DFT results

1. Li$_2$CuTaSe$_4$ (lithium copper tantalum selenide) (space group P$\bar{4}$2m): hybrid DFT (HSE06) calculated band gap 2.8 eV
2. Cs2KAcI6 (space group P21/c): hybrid DFT (HSE06) calculated band gap 5.0 eV
3. PbLu$_2$O$_4$ (lead lutetium oxide) (space group Cmcm): hybrid DFT (HSE06) calculated band gap 3.6 eV
4. AgBiTe2 (space group Fd-3m): hybrid DFT (HSE06) calculated band gap 0.4 eV [observed: AgBiTe2 (rocksalt (B1), Fm-3m): band gap = 0.3 eV]